DFT results

[rigid-ion Morse (force field)] pyrite-type GeO2: incompressibility = 297 GPa [lab value: GeO2 (amorphous): bulk modulus = 23 GPa]
[DFT (PBEsol)] AgBiO2 (space group No. 99), P = 6 GPa: V/N = 13.8 Å³ per atom
[PET-OMAD-S (machine-learned potential)] Na2ZrMoO6 (space group No. 146): softest optical mode frequency at q = 0 (negative if unstable) = 89.31 cm⁻¹
[DFT (PBE)] normal spinel Zn2SnO4: VRH Poisson's ratio = 0.358, polycrystalline longitudinal elastic wave velocity v_l = 5.853 km/s, transverse sound velocity v_t of the polycrystalline aggregate = 2.754 km/s, Debye temperature (elastic) = 403.2 K